Computed values

PBEsol, quasi-harmonic to first order gives ErYbMg₂ [P4/mmm, No. 123] an average linear thermal expansion coefficient at 300 K (PBEsol) of 17.1 ×10⁻⁶ K⁻¹, a PBEsol mean coefficient of linear thermal expansion (CLTE) between 300 and 1000 K of 17.8 ×10⁻⁶ K⁻¹, an average Grüneisen parameter at 300 K (PBEsol) of 1.19 and a PBEsol thermal pressure coefficient at 300 K of 1.85 MPa/K.